Computed values

compound & symmetry & system & theory & result \\
\hline
trigonal MnFe$_2$ & P$\bar{3}$m1, no. 164 & -1.5% (10$\bar{1}$0) biaxial strain & revTPSS & N(E) within ~0.2 eV of E$_F$ 1.043 states/eV per atom; average Fermi velocity 3.142 10⁵ m/s; spin polarization near the Fermi level 51.19 %; highest spin moment of any atom 2.072 μ_B \\
monoclinic W$_4$S$_3$Se$_5$ & Cm, no. 8 & -0.75% (100) biaxial strain & PBE+D3(BJ) & calculated energy gap 0.84 eV \\
SnSiO4 & I-4 & - & MACE-MPA-0+D3(BJ) (machine-learned potential) & volume 17.8 Å³/atom \\
SiGe5N8 & Pm & -1.5% biaxial strain in the (001) plane & DFT (PBEsol) & elastic strain energy 6.483 meV per atom; mean biaxial stress (tension positive) -5.682 GPa \\